Sc6Zr2Ag, (10-10) slab, about 15 Å thick (on the ordered crystal's own axes), with Hf for the outermost Sc by HSEsol → density of states within about 0.2 eV of the Fermi energy 1.084 states/eV per atom
Ni2PtF8 (001) surface (C2/m, No. 12), 8.3 Å film by GAM (remark: not the ground state; doubtful: it includes the strain energy of another functional's geometry) → surface energy per unit area 0.08 J/m^2